DFT results

- Mo3S3Se2Te in P3m1, no. 156: PET-OMAD-S+D3(BJ) (machine-learned potential) shear modulus (Hill average) 45.57 GPa, Young's modulus (Hill average) 113.8 GPa, elastic constant C11 206.3 GPa, elastic constant C12 60.95 GPa, elastic constant C13 31.68 GPa, elastic constant C33 88.08 GPa